First-principles data

| crystal | symmetry | system | functional | remark | result |
|---|---|---|---|---|---|
| rhombohedral InAlO3 (indium aluminum oxide) | #160 | - | PET-OMAD-S (machine-learned potential) | - | Voigt–Reuss–Hill shear modulus 86.95 GPa; E_VRH 226.6 GPa; elastic constant C11 296.4 GPa; elastic constant C12 154.8 GPa; elastic constant C13 127.1 GPa; elastic constant C33 313.1 GPa |
| LiLa2AuO2Se2 | P-4m2 | - | MACE-MPA-0 (machine-learned potential) | - | Voigt–Reuss–Hill shear modulus 20.38 GPa; E_VRH 55.61 GPa; elastic constant C11 134.5 GPa; elastic constant C12 46.71 GPa; elastic constant C13 48.13 GPa; elastic constant C33 79.51 GPa |
| Pt10InSn | C2/m | - | PET-MAD-S 1.6 (machine-learned potential) | - | Voigt–Reuss–Hill shear modulus 43.18 GPa; E_VRH 120.6 GPa; Γ-point frequency of the computational cell's topmost phonon branch 179.1 cm-1; mixing energy relative to Pt5In and Pt5Sn in the C2/m structure 0.965 meV atom⁻¹; Hill-averaged Poisson ratio 0.397; longitudinal wave velocity of the polycrystalline aggregate 3.653 km s⁻¹ |
| monoclinic CuGe3NiO8 | #8 | - | PET-OMat-S (machine-learned potential) | - | Voigt–Reuss–Hill shear modulus 67.38 GPa; E_VRH 173.9 GPa; Γ-point frequency of the computational cell's topmost phonon branch 698.8 cm-1; mixing energy relative to Ni2Ge3O8 and Cu2Ge3O8 in the C2/m structure 1.914 meV atom⁻¹; Hill-averaged Poisson ratio 0.290; longitudinal wave velocity of the polycrystalline aggregate 6.392 km s⁻¹ |
| orthorhombic RbSr2TaO5 (rubidium strontium tantalum oxide) | #71 | - | SevenNet-l3i5 (machine-learned potential) | - | Voigt–Reuss–Hill shear modulus 49.75 GPa; E_VRH 127.1 GPa; Hill-averaged Poisson ratio 0.277; longitudinal wave velocity of the polycrystalline aggregate 5.271 km s⁻¹; S-wave velocity of the polycrystalline material 2.926 km s⁻¹; Debye temperature derived from elastic moduli 380.6 K |
| rhombohedral Mg2YNbO6 (magnesium yttrium niobium oxide) | #146 | - | SevenNet-0 (machine-learned potential) | - | Voigt–Reuss–Hill shear modulus 64.15 GPa; E_VRH 166.4 GPa; elastic constant C11 235.3 GPa; elastic constant C12 108.4 GPa; elastic constant C13 86.25 GPa; elastic constant C33 204.2 GPa |
| GaVO4 | I-4 | - | PET-OMAD-S (machine-learned potential) | - | Voigt–Reuss–Hill shear modulus 12.91 GPa; E_VRH 27.28 GPa; elastic constant C11 33.05 GPa; elastic constant C12 -13.98 GPa; elastic constant C13 7.09 GPa; elastic constant C33 34.02 GPa |
| hexagonal NbIrGe (niobium iridium germanide) | #187 | - | MACE-MPA-0 (machine-learned potential) | - | Voigt–Reuss–Hill shear modulus 64.38 GPa; E_VRH 178.8 GPa; elastic constant C11 357.1 GPa; elastic constant C12 281.1 GPa; elastic constant C13 165.5 GPa; elastic constant C33 478.0 GPa |
| tetragonal Ta-W-Cu compound Ta2W2Cu | #139 | - | EAM (force field) | - | Voigt–Reuss–Hill shear modulus 87.00 GPa; E_VRH 225.7 GPa; elastic constant C11 286.9 GPa; elastic constant C12 148.9 GPa; elastic constant C13 141.7 GPa; elastic constant C33 237.3 GPa |
| rhombohedral MnCuF6 (manganese copper fluoride) | #148 | - | CHGNet 0.3.0 (machine-learned potential) | not the ground state | Voigt–Reuss–Hill shear modulus 25.59 GPa; E_VRH 61.61 GPa; elastic constant C11 59.05 GPa; elastic constant C12 2.76 GPa; elastic constant C13 34.56 GPa; elastic constant C33 86.51 GPa |
| trigonal YTi2N3 (yttrium titanium nitride) | #164 | - | MACE-MPA-0 (machine-learned potential) | - | Voigt–Reuss–Hill shear modulus 145.5 GPa; E_VRH 362.2 GPa; elastic constant C11 413.0 GPa; elastic constant C12 127.0 GPa; elastic constant C13 153.9 GPa; elastic constant C33 435.4 GPa |
| orthorhombic YScN2 (yttrium scandium nitride) | #59 | - | N12 | - | Voigt–Reuss–Hill shear modulus 137.3 GPa; E_VRH 331.4 GPa; Hill-averaged Poisson ratio 0.207; longitudinal wave velocity of the polycrystalline aggregate 8.344 km s⁻¹; S-wave velocity of the polycrystalline material 5.073 km s⁻¹; Debye temperature derived from elastic moduli 717.2 K |
| rhombohedral Cs-K-Zn-Bi compound Cs2K2ZnBi2 | #166 | - | SevenNet-0 (machine-learned potential) | - | Voigt–Reuss–Hill shear modulus 2.46 GPa; E_VRH 6.55 GPa; elastic constant C11 11.08 GPa; elastic constant C12 2.83 GPa; elastic constant C13 3.97 GPa; elastic constant C33 16.13 GPa |
| tetragonal ordered In0.5Ga0.5S | #140 | - | PET-OMAD-S (machine-learned potential) | - | Voigt–Reuss–Hill shear modulus 25.15 GPa; E_VRH 61.43 GPa; elastic constant C11 69.60 GPa; elastic constant C12 25.51 GPa; elastic constant C13 7.81 GPa; elastic constant C33 111.3 GPa |
| Rb2AuBi | Cmcm | - | PET-OMat-S (machine-learned potential) | - | Voigt–Reuss–Hill shear modulus 6.28 GPa; E_VRH 16.46 GPa; Hill-averaged Poisson ratio 0.310; longitudinal wave velocity of the polycrystalline aggregate 1.989 km s⁻¹; S-wave velocity of the polycrystalline material 1.044 km s⁻¹; Debye temperature derived from elastic moduli 100.4 K |
| triclinic AlSSe2TeTlZn | #1 | - | PET-OMat-S (machine-learned potential) | - | Voigt–Reuss–Hill shear modulus 18.57 GPa; E_VRH 46.32 GPa; Γ-point frequency of the computational cell's topmost phonon branch 391.7 cm-1; mixing energy relative to ZnTlAlSe3Te and ZnTlAlS3Te in the P1 structure -0.734 meV atom⁻¹; Hill-averaged Poisson ratio 0.247; longitudinal wave velocity of the polycrystalline aggregate 3.246 km s⁻¹ |
| scheelite-type lutetium orthovanadate | #88 | - | DFT (r2SCAN) | - | Voigt–Reuss–Hill shear modulus 66.73 GPa; E_VRH 176.4 GPa; elastic constant C11 278.9 GPa; elastic constant C12 134.6 GPa; elastic constant C13 106.0 GPa |
| rhombohedral Al3AsIn2Sb4 | #160 | - | PET-OMAD-S (machine-learned potential) | - | Voigt–Reuss–Hill shear modulus 25.07 GPa; E_VRH 64.21 GPa; elastic constant C11 87.64 GPa; elastic constant C12 30.88 GPa; elastic constant C13 27.36 GPa; elastic constant C33 92.24 GPa |
| ScGa2Zr3N6 | C2/m | - | MACE-MPA-0 (machine-learned potential) | - | Voigt–Reuss–Hill shear modulus 106.0 GPa; E_VRH 271.2 GPa; Γ-point frequency of the computational cell's topmost phonon branch 495.9 cm-1; mixing energy relative to ScZrN2 and GaZrN2 in the P4/mmm structure 7.399 meV atom⁻¹; Hill-averaged Poisson ratio 0.279; longitudinal wave velocity of the polycrystalline aggregate 7.291 km s⁻¹ |
| trigonal CTiV | #164 | 2 + 2 superlattice | PET-MAD-S 1.6 (machine-learned potential) | - | Voigt–Reuss–Hill shear modulus 59.52 GPa; E_VRH 158.9 GPa; elastic constant C11 353.9 GPa; elastic constant C12 66.91 GPa; elastic constant C13 60.32 GPa; elastic constant C33 357.8 GPa |
| triclinic Al2In4MgSr4Zn | #1 | - | PET-OMat-S (machine-learned potential) | - | Voigt–Reuss–Hill shear modulus 21.72 GPa; E_VRH 53.82 GPa; Γ-point frequency of the computational cell's topmost phonon branch 229.8 cm-1; mixing energy relative to Sr2MgAlIn2 and Sr2ZnAlIn2 in the Cm structure 2.533 meV atom⁻¹; Hill-averaged Poisson ratio 0.239; longitudinal wave velocity of the polycrystalline aggregate 3.696 km s⁻¹ |
| rhombohedral Cu2TiBr6 (copper titanium bromide) | #148 | - | r2SCAN+rVV10 | - | Voigt–Reuss–Hill shear modulus 10.56 GPa; E_VRH 27.29 GPa; elastic constant C11 48.93 GPa; elastic constant C12 23.99 GPa; elastic constant C13 7.07 GPa |
| BeHg4Se5 | I-4 | - | PET-OMAD-S (machine-learned potential) | - | Voigt–Reuss–Hill shear modulus 18.22 GPa; E_VRH 49.15 GPa; elastic constant C11 72.79 GPa; elastic constant C12 40.82 GPa; elastic constant C13 47.80 GPa; elastic constant C33 70.13 GPa |
| Mg6Cu2Pd | P-3m1 | - | MACE-MPA-0 (machine-learned potential) | - | Voigt–Reuss–Hill shear modulus 21.41 GPa; E_VRH 56.87 GPa; elastic constant C11 99.28 GPa; elastic constant C12 44.50 GPa; elastic constant C13 23.81 GPa; elastic constant C33 113.4 GPa |
| tetragonal GeSi2W3 | #123 | - | PET-MAD-S 1.6 (machine-learned potential) | - | Voigt–Reuss–Hill shear modulus 79.56 GPa; E_VRH 214.2 GPa; elastic constant C11 279.9 GPa; elastic constant C12 195.3 GPa; elastic constant C13 214.5 GPa; elastic constant C33 279.3 GPa |
| cubic Sc-Li-Zn-Al compound ScLiZnAl | #216 | - | PET-OMAD-S (machine-learned potential) | - | Voigt–Reuss–Hill shear modulus 42.90 GPa; E_VRH 106.4 GPa; elastic constant C11 103.6 GPa; elastic constant C12 50.47 GPa; elastic constant C44 59.14 GPa; Hill-averaged Poisson ratio 0.240 |
| MgY4Zn2Al | R-3m | - | PET-OMAD-S (machine-learned potential) | - | Voigt–Reuss–Hill shear modulus 26.87 GPa; E_VRH 69.15 GPa; elastic constant C11 104.6 GPa; elastic constant C12 35.81 GPa; elastic constant C13 22.86 GPa; elastic constant C33 114.1 GPa |
| hexagonal Mo4N2PSn | #187 | - | MACE-MPA-0 (machine-learned potential) | doubtful: it relaxed to a cell whose proportions differ from the given one's by over 8% | Voigt–Reuss–Hill shear modulus 54.40 GPa; E_VRH 144.1 GPa; elastic constant C11 186.6 GPa; elastic constant C12 98.17 GPa; elastic constant C13 113.3 GPa; elastic constant C33 216.7 GPa |
| Ag7Cu | Fmmm | - | EAM (force field) | - | Voigt–Reuss–Hill shear modulus 33.68 GPa; E_VRH 91.87 GPa; Hill-averaged Poisson ratio 0.364; longitudinal wave velocity of the polycrystalline aggregate 3.914 km s⁻¹; S-wave velocity of the polycrystalline material 1.812 km s⁻¹; Debye temperature derived from elastic moduli 238.4 K |
| tetragonal Co2HfGe2 (cobalt hafnium germanide) | #139 | - | PET-OMat-S (machine-learned potential) | - | Voigt–Reuss–Hill shear modulus 66.02 GPa; E_VRH 174.7 GPa; elastic constant C11 221.0 GPa; elastic constant C12 139.7 GPa; elastic constant C13 125.1 GPa; elastic constant C33 265.5 GPa |
| HgCdSSe | R3m | - | PET-MAD-S 1.6 (machine-learned potential) | - | Voigt–Reuss–Hill shear modulus 14.35 GPa; E_VRH 39.35 GPa; elastic constant C11 75.54 GPa; elastic constant C12 41.75 GPa; elastic constant C13 35.91 GPa; elastic constant C33 79.62 GPa |
| Lu2WO6 | I-42m | - | DFT (PBEsol) | - | Voigt–Reuss–Hill shear modulus 47.24 GPa; E_VRH 127.6 GPa; elastic constant C11 177.9 GPa; elastic constant C12 127.4 GPa; elastic constant C13 111.1 GPa |